First-principles data

formula & space group & system & theory & remark & result \\
\hline
HCO adsorbed on Ru(0001) precovered with 9.8 O per nm² & - & 1.02 nm² cell & rev-vdW-DF2 & this method missed its lab check on clean surfaces & formation energy E$_{f}$ with respect to gaseous CH$_{4}$, H$_{2}$O and H$_{2}$ 1.64 eV \\
non-crystalline In-Zn oxide of metal composition In:Zn = 5:1 & - & O atom (bonded to 3 In; to 4 In without the defect; 2.71 Å from the defect) at an O vacancy (charge 0; the missing O was bonded to 2 In and 1 Zn; nearest metals Zn at 1.7 Å, In at 2.1 Å, In at 2.5 Å, Zn at 2.7 Å and In at 3.0 Å) & r2SCAN meta-GGA & not checked against measurements; a learned potential made the glass; it may ionize in a larger cell; with the core hole its sign may differ & O 1s BE shift (initial state only) vs. mean O BE of the defect-free film -0.23 eV; O 1s binding energy shift in the initial-state approximation, relative to the same atom without the defect -0.25 eV \\
CdF2(111) & - & reaction CdI2* → Cd vacancy + CdI2(g) at a top Cd atom (originally bonded to 7 F), 1.50 nm² cell & rev-vdW-DF2//r²SCAN+rVV10 & not checked against measurements; a state may be metastable & energy required for desorption of the etch product 3.64 eV \\
Co substituting for Ni at the Σ5 (310)[001] symmetric tilt grain boundary in fluorite NiSi2 & - & one solute atom per 0.92 nm² & RPBE & not checked against measurements & energy of the solute at its most stable segregation site minus that on a substitutional site in bulk NiSi$_{2}$ 0.10 eV \\
slab of Pca2_1 Hf$_{0.5}$Zr$_{0.5}$O$_{2}$(001) in contact on both sides with the Si face of short-circuited CoSi$_{2}$(001) electrodes & - & 8 cation planes thick, ordered alloy, fluorite-type CoSi2 strained to fit the film, abrupt single-domain model, polarization counted from cubic fluorite, with 1 O added for each outermost cation at its top interface, polarized away from the top interface, at the interface that the polarization points toward & r²SCAN+rVV10 & not checked against measurements; the electrode is strained by up to 5.1% & interfacial separation (outermost film cations to first electrode plane) 2.31 Å; first-layer buckling of the electrode 0.07 Å; areal Bader charge density of the nearer half of the electrode 1.55 e/nm²; average Bader charge per O atom in the film's outermost O layer -1.49 e; z(outermost O) − z(outermost cations) in the film (z pointing outward) 0.61 Å \\
unfunctionalized (0001) face of hexagonal La$_{2}$O$_{3}$ & - & C atom (bonded to H and 2 C, and to La of the surface; one of 2 alike) of intact adsorbed aniline, coverage 0.83 per nm² & r²SCAN ΔSCF on r²SCAN+rVV10 geometries & its lab check passed, but had no case like this; a little less sure, as it converged slowly & C 1s core-level binding energy (CLBE, from the surface's pre-adsorption vacuum level, aligned to one measured peak) 289.73 eV \\
amorphous phase of In-Ga-Zn-O with 2:3:1 cation stoichiometry & - & 12 Zn atoms, defect-free, quenched sample 6 & LAK on r²SCAN geometries & such values missed their lab check; a learned potential made the glass & all-site mean magnitude of C_Q (eQV_zz/h) for ⁶⁷Zn 23.7 MHz; magnitude of the ⁶⁷Zn quadrupole coupling constant C_Q averaged over the 9 atoms with 4 O nearest neighbors 21.7 MHz \\
rutile cell of 16 TiO$_{2}$ formula units in which 1 Mg and 1 W occupy Ti sites & - & lowest arrangement found, stress-free, space group Fmm2, the ideal rutile cell's axes a ≤ b, single domain at 0 K and fixed strain & r²SCAN+rVV10 with PBEsol's Born charges and ε∞ & this method missed its lab check; functionals disagree over twofold along one direction; functionals disagree on how polar it is; the cell is polar, so this may be a frozen ferroelectric's response; undoped rutile TiO2 comes out much too soft & average total (electronic + ionic) dielectric constant 287; zero-frequency relative permittivity along a 270; ε$_{b}$(0) 270; static dielectric constant along c 319 \\
outward diffusion of O at the Pd(111) surface & - & the most weakly bound atom of an adsorbed layer of 15.1 O atoms/nm² (9 per cell), with the others left on the surface, from its most stable site up to 2.15 Å deep to that on the surface & RPBE on rescaled rev-vdW-DF2 geometries & not checked against measurements; a host atom moved far off its site; metastable, as a structure with a displaced host atom lies over 1 eV lower; the highest saddle may be that of a move along the surface; the saddle leads to a state with a displaced host atom; not the effective barrier, as the route passes a lower minimum that would trap the atom & transition-state energy relative to the initial state, excluding zero-point energy 1.39 eV \\
polar orthorhombic (Pca21) HfO$_{2}$ with Y on 6.25% of the cation sites and W on 3.12% of the cation sites & - & stress-free, one quasi-random Hf29Y2WO64 cell, uniform polarization reversal through the tetragonal structure & r²SCAN+rVV10 & - & volume per cation site at the transition state 33.41 Å3; theoretical band gap (at the transition state) 3.11 eV \\
amorphous In-Ga oxide (In:Ga = 3:1) & - & metal with a share of the trapped electrons at interstitial H (charge -1; with two electrons trapped on metals) & LAK on r²SCAN geometries & such values missed their lab check, which had only other elements; a learned potential made the glass; most sites may ionize in a larger cell; some sites aren't minima in HSE06; most sites include a lasting rearrangement of the glass; most sites are probably less stable than at charge +1 & average absolute ¹¹⁵In quadrupole coupling constant C_Q over 48 sites occupied by In 271 MHz; lowest absolute value of C_Q(¹¹⁵In) across 48 sites occupied by indium 58 MHz; ¹¹⁵In nuclear quadrupole coupling constant C_Q (absolute value, maximum over 48 indium sites) 559 MHz; 1σ spread in the magnitude of C_Q(¹¹⁵In) across 48 In sites 101 MHz; average absolute ¹¹⁵In quadrupole coupling constant C_Q for the 11 sites where In is bonded to 3 O 355 MHz; average absolute ¹¹⁵In quadrupole coupling constant C_Q for the 24 sites where In is bonded to 4 O 266 MHz \\
cubic RuTi & Pm$\bar{3}$m, cubic & substitutional zirconium impurity at the titanium site (ZrTi) & r2SCAN meta-GGA & - & Zr Bader charge 1.54 e; local magnetic moment on Zr 0 μB; defect relaxation volume 6.0 Å3; minimum Zr-Ru distance 2.70 Å; minimum Zr-Ti distance 3.10 Å \\
Sn impurity at the coincidence interface of (110)-oriented Mo and (0001)-oriented Ru & - & one solute atom per 1.05 nm², matched at 15:16 surface cells, rotated by 24.7°, Ru strained by 3% and 0.9% & DFT (PBEsol) & not checked against measurements; an idealized interface, with no sites tried inside the Ru & segregation energy at the most stable site, relative to a substitutional site in bulk Mo (negative = favorable segregation) -0.46 eV \\
amorphous In-Zn oxide (In:Zn = 1:5) & - & O atom (bonded to 4 Zn; 3.15 Å from the defect) at an O vacancy (charge 0; the missing O was bonded to 4 Zn; nearest metals Zn at 1.7 Å, Zn at 1.8 Å, Zn at 1.9 Å, Zn at 2.1 Å and Zn at 3.2 Å) & LAK on r²SCAN geometries & such values missed their lab check; a learned potential made the glass; it may ionize in a larger cell & ¹⁷O quadrupolar coupling constant C_Q -2.96 MHz \\
Si$_{27}$C$_{18}$O$_{45}$H$_{54}$ model of porous organosilicate glass (SiCOH) with two methyls for every three silicon atoms & - & one NO molecule, at one cell's bottleneck, centred 2.6 Å from the nearest atom of the undisturbed glass, closest contact N to H 2.72 Å & r²SCAN+rVV10 & the glass is a bond-switching model; the search can miss sites where the gas takes an electron or reacts; the top is approximate, as no saddle converged & length of the activated jump 6.2 Å; greatest start-to-end displacement of an atom of the glass matrix in the activated hop 0.2 Å; E$_{m}$ of that single hop from its higher-energy site (coarser settings) 0.07 eV; activation energy for that single hop out of the deeper well (coarser computational settings) 0.12 eV \\
Si$_{4}$O$_{5}$N$_{2}$/Si(001) stack & - & added F atom (bonded to 1 Si at 1.58 Å; 3.9 Å into the amorphous Si4O5N2 from the interface) at an O vacancy with added F (charge 0; spin moment 1 μB; 2.1 Å into the amorphous Si4O5N2 from the interface) in a stack & PBEsol ΔSCF on HSE06 geometries & atoms' shifts narrowly missed their lab check; one small model of the interface; the mean of any spin-split line & F 1s BE (vs. Si VBM, calibrated to one measured peak) 686.35 eV \\